Calculated properties

With r²SCAN+rVV10, we obtain for one N2 molecule in amorphous Ta2O5 (at one cell's lowest site, centred 2.55 Å from the nearest atom of the undisturbed glass, closest contact N to Ta 2.50 Å) (remark: not checked against measurements; a learned potential made the glass) a solution energy (relative to the free gas, negative if bound) of 0.10 eV and a ZPE correction to the solution energy of 0.07 eV.
With DFT (r2SCAN), we obtain for an extra Na atom in amorphous TaN (relaxed from the largest voids, mean over sites) (remark: not checked against measurements; a learned potential made the glass) a solution energy with bulk sodium as the reference state of 0.62 eV.
With DD-PBE0 on r²SCAN geometries, we obtain for an extra Cd atom in hydrogenated amorphous silicon nitride (SiN:H) with 20% H (charge +2, Fermi level at mid-gap, mean over cells' lowest sites) (remark: not checked against measurements; the glass is a bond-switching model) an incorporation energy relative to an isolated Cd atom of 1.41 eV.
With PBEsol on r²SCAN geometries, we obtain for Ga interstitial in a-Si₄O₅N₂ (defect charge +2, EF at mid-gap, mean over cells (lowest-energy site in each)) (remark: not checked against measurements; a learned potential made the glass; charge or spin leaves the guest in some cells) a solution energy with bulk gallium as the reference state of 2.99 eV and an incorporation energy relative to an isolated Ga atom of -0.07 eV.
Calculations on Ru interstitial in a-Nb₂O₅ (defect charge +1, EF at mid-gap, mean over cells (lowest-energy site in each)) with DD-PBE0 on r²SCAN geometries (remark: not checked against measurements; a learned potential made the glass; charge or spin leaves the guest in some cells; an electronic state is unsure) yield an incorporation energy relative to an isolated Ru atom of -4.95 eV.
Calculations on Cu at an interstitial site in tantalum disilicide [P6₂22] with optB86b-vdW on r²SCAN geometries (remark: not checked against measurements) yield an impurity formation energy of Cu with μ_Cu = E_bulk(Cu) of 2.51 eV.
Calculations on one H atom captured by the V monovacancy in vanadium disilicide [P6₂22] (H neighboring 1 V and 2 Si, vacancy creation included, reference states: H₂(g) for added H, elemental vanadium for removed V) with r²SCAN+rVV10 on rescaled r²SCAN geometries (remark: not checked against measurements) yield a dissolution energy neglecting zero-point vibrations of 3.80 eV and an energy of solution corrected for zero-point vibrations using r2SCAN frequencies of 3.85 eV.
Calculations on Ge interstitial in a-Ta₂N (largest interstitial voids as initial sites, relaxed, arithmetic mean over sites) with RPBE on r²SCAN geometries (remark: not checked against measurements; a learned potential made the glass; the glass settled further at some sites) yield a solution energy with bulk germanium as the reference state of -0.21 eV.
With PBEsol on r²SCAN geometries, we obtain for a Ru dopant on a N site in vanadium(III) nitride [P6̄m2] (Δμi ≤ 0 and vacancy E_f ≥ 0 as the only bounds on the rich limits, no limits from other compounds) (remark: not checked against measurements) an E_sol(Ru), V-rich, μ_Ru = E_bulk(Ru) of 7.24 eV and an E_sol(Ru), N-rich, μ_Ru = E_bulk(Ru) of 10.00 eV.
With r²SCAN on r²SCAN+rVV10 geometries, we obtain for one HF molecule in glassy phosphosilicate network of composition Si₃₂P₄O₇₄ with 0.125 P atoms per Si (most stable location in one simulation box, center-to-nearest-atom distance in undisturbed glass: 2.61 Å, shortest contact: H···O 1.53 Å) (remark: not checked against measurements; the glass is a bond-switching model) a solution energy (relative to the free gas, negative if bound) of -0.59 eV.
Calculations on an Ag dopant on a Mo site in molybdenum mononitride [Pnma] (Δμi ≤ 0 and vacancy E_f ≥ 0 as the only bounds on the rich limits, no limits from other compounds) with DFT (r2SCAN) (remark: not checked against measurements; the perfect host can distort, which makes this less sure) yield an E_sol(Ag), Mo-rich, μ_Ag = E_bulk(Ag) of 3.74 eV and an E_sol(Ag), N-rich, μ_Ag = E_bulk(Ag) of 2.71 eV.
Calculations on Y interstitial in a-Si₃N₄ (charge state q = 0, lowest-energy site per supercell, averaged over supercells) with HSE06 on r²SCAN geometries (remark: not checked against measurements; a learned potential made the glass; the guest binds to a flaw of the glass in some cells; an electronic state is unsure; charge or spin leaves the guest in some cells) yield an incorporation energy relative to an isolated Y atom of -5.01 eV.
Calculations on a Si dopant on an Al site in TiAlN₂ [I4₁/amd] (ordered alloy) with RPBE on r²SCAN geometries (remark: not checked against measurements) yield a defect formation energy of dissolved Si, chemical potentials fixed by bulk Si and bulk Al of 2.24 eV.
With r²SCAN+rVV10 on rescaled r²SCAN geometries, we obtain for one C atom captured by the Si monovacancy in trinickel silicide [Pm3̄m] (vacancy creation plus C insertion beside 4 Ni, CH₄ dissociating to supply C and give off H₂, removed Si at the pure element's chemical potential) (remark: not checked against measurements) a dissolution energy neglecting zero-point vibrations of 5.73 eV and an energy of solution corrected for zero-point vibrations using r2SCAN frequencies of 5.16 eV.
With DD-PBE0 on r²SCAN geometries, we obtain for an extra Cu atom in organosilicate glass (SiCOH) with one methyl group to three Si (charge +1, Fermi level at mid-gap, mean over cells' lowest sites) (remark: not checked against measurements; the glass is a bond-switching model) an incorporation energy relative to an isolated Cu atom of -1.77 eV.
Calculations on one N2 molecule in hydrogenated a-Si containing 10 atomic percent hydrogen (represented by H₁₂Si₁₀₈) (most stable location in one simulation box, center-to-nearest-atom distance in undisturbed glass: 2.61 Å, shortest contact: N···H 2.57 Å) with rev-vdW-DF2 on r²SCAN+rVV10 geometries (remark: not checked against measurements; a learned potential made the glass; for the intact gas, which may also react with the glass) yield a solution energy (relative to the free gas, negative if bound) of -0.27 eV.